r²SCAN (VASP, relaxed) predicts that boron incorporated in the film on the silicon site surrounded by 5 titanium and 4 silicon atoms (site 13) in sample 4 of silicon contacted with amorphous Ti0.33Si0.67 has a segregation energy relative to the bulk of -0.478 eV, a change in electron Schottky barrier height of -0.0297 eV and a change in volume relative to the undoped structure of -3.73 Å^3.